Within r2SCAN+rVV10, a free-standing (001) slab of monoclinic (P21/c) HfO2 with 6 cation layers (2×1 cell, bare, doped with 2 Y for Hf and 1 O vacancy per 53 Å² cell, dopants in the second cation layer) (remark: not checked against measurements; includes a move of the O vacancy to the surface) is found to have an average effective coordination number (ECN) of yttrium atoms of 6.05, an average bond length around yttrium of 2.245 Å, an average Bader charge of Y of 2.22 e, a d_min(Y–Y) of 3.38 Å, a distance from the O vacancy to the nearest Y atom of 3.88 Å and a change in bond vectors far from the dopant atoms (mean) of 0.03 Å.